Simulation summary

We ran r²SCAN on wurtzite InSb(11-20) surface (thickness t = 6.9 Å) and found that its ⟨dNN⟩ is 2.825 Å, its slab thickness between the outermost nuclei is 5.133 Å and its closest atom–atom distance is 2.807 Å. When B33 ZrNi(110) surface (space group Cmcm, No. 63) (thickness t = 9.4 Å) is calculated with PBE, the ⟨dNN⟩ is 2.593 Å, the slab thickness between the outermost nuclei is 8.112 Å and the closest atom–atom distance is 2.546 Å.